| Formula | Case | Theory | Remark | Reaction enthalpy ΔH at T = 298 K [eV] |
|---|---|---|---|---|
| the reaction MoO2I2(g) + 2/9 (CH3)3CNH2(g) → Mo(s) + 8/9 CO2(g) + 1/9 N2(g) + 2/9 H2O(g) + 2 HI(g) | - | CCSD(T) with measured sublimation enthalpies | - | 0.65 |
| the reaction Rh(hfac)(CO)2(g) + 5/2 chd(g) → Rh(s) + 5/2 C6H6(g) + 2 CF3CHO(g) + 2 CO(g) + CH4(g) | chd: 1,3-cyclohexadiene, hfac: hexafluoroacetylacetonate | CCSD(T) with measured sublimation enthalpies | - | -0.33 |
| reaction Ru(C6H6)(tmm)(g) + 17/6 chd(g) → Ru(s) + 23/6 C6H6(g) + 2 C2H4(g) + 11/6 H2(g) | chd: 1,3-cyclohexadiene, tmm: trimethylenemethane | ωB97M-V with measured sublimation enthalpies | this method missed its lab check | -2.31 |
| the reaction Ti(CH3)Cl3(g) + 13/2 [AlH(CH3)2]2(g) → Al3Ti(s) + 7 Al(CH3)3(g) + 3 Al(CH3)2Cl(g) + 13/2 H2(g) | - | CCSD(T) with measured sublimation enthalpies and rev-vdW-DF2's formation energy of the solid | - | 2.00 |
| the reaction IrCp(CO)2(g) + 25/2 O3(g) → Ir(s) + 5 CO2(g) + 2 CO(g) + 25/2 O2(g) + 5/2 H2O(g) | - | ωB97M(2) with measured sublimation enthalpies | the same calculation in ωB97M-V missed its lab check | -49.19 |
| reaction ScCp3(g) + 3 Al(C2H5)3(g) → Al3Sc(s) + 3 CpH(g) + 9 C2H4(g) + 3 H2(g) | - | ωB97M(2) with measured sublimation enthalpies and rev-vdW-DF2's formation energy of the solid | the same calculation in ωB97M-V missed its lab check | 9.16 |
| reaction 2 Ni(Me-amd)2(g) + 1/2 Si2H6(g) → Ni2Si(s) + 4 CH3NC(CH3)NCH2(g) + 7/2 H2(g) | Me-amd: N,N'-dimethylacetamidinate | CCSD(T) with measured sublimation enthalpies and rev-vdW-DF2's formation energy of the solid | - | 1.70 |
| net deposition reaction Ni(CO)4 (g) + 2 SiH3CH3 (g) -> NiSi2 (s) + 4 CO (g) + 2 H2 (g) + 2 CH4 (g) | - | ωB97M-V with measured sublimation enthalpies and rev-vdW-DF2's formation energy of the solid | this method missed its lab check | -0.96 |
| the reaction Ir(C2H4)2Cp(g) + 4 AlH(CH3)2(g) → IrAl(s) + AlCp(g) + 2 Al(CH3)3(g) + 2 C2H4(g) + H2(g) + 2 CH4(g) | - | CCSD(T) with measured sublimation enthalpies and rev-vdW-DF2's formation energy of the solid | - | -3.76 |
| reaction 1/2 [CoCl2]2(g) + Si3H8(g) → CoSi2(s) + SiCl2(g) + 4 H2(g) | - | ωB97M-V with measured sublimation enthalpies and rev-vdW-DF2's formation energy of the solid | this method missed its lab check | -2.44 |
| reaction Mo((CH3)3CN)2(N(CH3)2)2(g) + 2 SiH4(g) → MoSi2(s) + 2 CH3C(CH2)CH3(g) + 2 CH3NCH2(g) + 6 H2(g) + N2(g) | - | ωB97M-V with measured sublimation enthalpies and rev-vdW-DF2's formation energy of the solid | this method missed its lab check | -0.05 |
| TaCl5(g) + 9/2 SiH3CH3(g) → TaSi2(s) + 5/2 SiCl2(g) + 27/4 H2(g) + 9/2 CH3(g) | - | ωB97M-V with measured sublimation enthalpies and rev-vdW-DF2's formation energy of the solid | this method missed its lab check | 10.78 |
| reaction Ni(CH2CHCH2)2(g) + H2(g) → Ni(s) + 2 CH3CHCH2(g) | - | CCSD(T) with measured sublimation enthalpies | - | -1.40 |
| the reaction Pt(CH3)3Cp(g) + 1/3 Si3H8(g) → PtSi(s) + CpH(g) + 3/2 C2H4(g) + 7/3 H2(g) | - | CCSD(T) with measured sublimation enthalpies and rev-vdW-DF2's formation energy of the solid | - | -1.85 |
| reaction 2 Ni(CH2CHCH2)2(g) + 3 Al(CH3)3(g) → Ni2Al3(s) + 21/2 C2H2(g) + 13 H2(g) | - | CCSD(T) with measured sublimation enthalpies and rev-vdW-DF2's formation energy of the solid | - | 20.16 |
| reaction Ti(C6H6)2(g) + 6 AlH(CH3)2(g) → TiAl(s) + 5 Al(CH3)3(g) + 3/2 C6H6(g) | - | ωB97M-V with measured sublimation enthalpies and rev-vdW-DF2's formation energy of the solid | this method missed its lab check | -5.33 |